Computed values

- BaPd2SnBi [P21/m]: r2SCAN+rVV10 C11 120 GPa, C12 61.4 GPa, C13 58.8 GPa, C22 109 GPa, C23 56.6 GPa, C33 103 GPa
- Er2Os3Ga10 [P4/mbm, #127]: r2SCAN formation energy from the elements -0.49 eV atom⁻¹